| Compound | System | Theory | Remark | Result |
|---|---|---|---|---|
| adsorbed HCOOH on Ru(0001) (cyclopentadienyl precoverage 1.9 nm⁻²) | 1.59 nm² of surface per periodic cell | rev-vdW-DF2 | - | q_Bader(ads) -0.14 e; work-function difference between the surface with and without the adsorbate -0.20 eV; wavenumber of the stiffest harmonic adsorbate mode 2971 cm⁻¹ |
| adsorbed C2H6 on fluorinated monoclinic-phase HfO2(001) with a bridging F density of 7.6 nm⁻² | non-dissociative adsorption, θ = 0.95 nm⁻² | r²SCAN+rVV10 | one of several forms of this termination; the surface is metastable, as it has a lower form | total Bader charge summed over the adsorbate atoms, net of nuclear charge 0.04 e; E_vac(after adsorption) − E_vac(before adsorption) -0.32 eV |
| Cu(CF3C(O)CC(CF3)O)(hfac) adsorbed on Al-terminated θ-CuAl2(001) | hfac: hexafluoroacetylacetonate | rev-vdW-DF2 | - | q_Bader(ads) -5.34 e; Δφ on adsorption at 1.83 nm² per adsorbate 0.98 eV; wavenumber of the stiffest harmonic adsorbate mode 3108 cm⁻¹ |
| SiMe2Cl2 adsorbed on bare NiAl(110) | non-dissociative adsorption, θ = 1.08 nm⁻² | r²SCAN+rVV10 | at best metastable, as a reacted form is lower in r2SCAN+rVV10 | total Bader charge summed over the adsorbate atoms, net of nuclear charge -0.05 e; ΔΦ_ads 0.07 eV |
| Mo((CH3)3CN)2(N(CH3)2)2 adsorbed on Mo(110) precovered with 9.1 NH per nm² | 1.75 nm² of surface per periodic cell | rev-vdW-DF2 | it may split as it lands | q_Bader(ads) -0.09 e; work-function difference between the surface with and without the adsorbate -0.06 eV; wavenumber of the stiffest harmonic adsorbate mode 3050 cm⁻¹ |
| CH3CNCH3* on Si-terminated IrSi(011) (setting with b < a < c) | - | rev-vdW-DF2 | - | q_Bader(ads) -0.46 e; Δφ on adsorption at 1.57 nm² per adsorbate -0.70 eV; wavenumber of the stiffest harmonic adsorbate mode 3045 cm⁻¹ |
| NO on the fully Si–H terminated Si(111) surface | non-dissociative adsorption, θ = 0.87 nm⁻² | r²SCAN+rVV10 | at best metastable, as a reacted form is lower in r2SCAN+rVV10 | total Bader charge summed over the adsorbate atoms, net of nuclear charge -0.02 e; E_vac(after adsorption) − E_vac(before adsorption) -0.02 eV; absolute value of the Hirshfeld magnetic moment on the adsorbate 0.98 Bohr magnetons |
| SiMe3(OEt) adsorbed on Si0.5Ge0.5(100)-(2×1), with one H on each dimer atom | non-dissociative adsorption, θ = 0.82 nm⁻² | r²SCAN+rVV10 | one random arrangement of the alloy | total Bader charge summed over the adsorbate atoms, net of nuclear charge -0.02 e; E_vac(after adsorption) − E_vac(before adsorption) -0.15 eV |
| Al(CH3)F adsorbed on Al-terminated γ-TiAl(110) | - | rev-vdW-DF2 | - | q_Bader(ads) -0.56 e; Δφ on adsorption at 1.37 nm² per adsorbate 0.08 eV; wavenumber of the stiffest harmonic adsorbate mode 3009 cm⁻¹ |
| CH3CH2CH2 on Si-terminated C54-TiSi2(111) | - | rev-vdW-DF2 | - | q_Bader(ads) -0.65 e; Δφ on adsorption at 1.36 nm² per adsorbate -0.32 eV; wavenumber of the stiffest harmonic adsorbate mode 3008 cm⁻¹ |
| NH2 adsorbed on dried amorphous SiO2, with strained, exposed Si and 1.4 free OH per nm² | coverage 0.69 per nm², intact | r²SCAN+rVV10 | one small patch, and a learned potential made the glass; the surface is metastable, as it has a lower form | total Bader charge summed over the adsorbate atoms, net of nuclear charge -0.17 e; E_vac(after adsorption) − E_vac(before adsorption) -0.57 eV; absolute value of the Hirshfeld magnetic moment on the adsorbate 0.70 Bohr magnetons |
| Si2Cl6 on amorphous Al2O3 bearing 7.2 nm⁻² F | non-dissociative adsorption, θ = 0.90 nm⁻² | r²SCAN+rVV10 | one small patch, and a learned potential made the glass; the surface is metastable, as it has a lower form | total Bader charge summed over the adsorbate atoms, net of nuclear charge 0.04 e; E_vac(after adsorption) − E_vac(before adsorption) -0.61 eV |